Computed values

Sr4Ca4Co5Fe3O24 [P1] was studied in r2SCAN+U, where its mean Bader charge (Sr) equals 1.63 e, its mean Bader charge (Ca) equals 1.63 e, its mean Bader charge (Co) equals 1.75 e, its mean Bader charge (Fe) equals 1.96 e and its mean Bader charge (O) equals -1.15 e.

Nb [Fddd] was studied in r2SCAN meta-GGA, where its absorption of a small sphere in water (400 to 700 nm) equals 11 μm²/μm³ and its absorption of a small sphere in water (700 to 1350 nm) equals 4.0 μm²/μm³.

SiS2 [I212121, no. 24] was studied in r2SCAN meta-GGA, where its mean electron mass equals 0.69 m_e.

HfAu2Te3 [C2/m, no. 12] was studied in r2SCAN+rVV10, where its mean electron mass equals 0.51 m_e.